Calculations on the initial uptake of triethylaluminium after the inhibitor (dimethylamino)trimethylsilane (100 Pa; a full layer wherever it stays) on pristine Cu(111) compared to a-SiO2 with a surface OH density of 4.1 per nm² (precursor at 10 Pa) with transition-state theory on rev-vdW-DF2//r2SCAN+rVV10 (no better than guessing on published processes) (remark: this method missed its lab check on sticking probabilities; first steps on ideal surfaces, not a film's selectivity; one patch of a glass that a learned potential made; the limits are for a further step that takes 1 s or no time; the slab has a lower form; this approach missed its lab check on selectivity; uptake on Cu(111) may be too high; uptake on SiO2 may be too high) yield a lower limit of log10 of the uptake-rate ratio Cu(111)/SiO2 at 150 °C of 19.1, a lower limit of log10 of the uptake-rate ratio Cu(111)/SiO2 at 250 °C of 16.0, an upper bound on log10 of the uptake-rate ratio, Cu(111) to SiO2, at 150 °C of 22.1 and an upper bound on log10 of the uptake-rate ratio, Cu(111) to SiO2, at 250 °C of 19.3.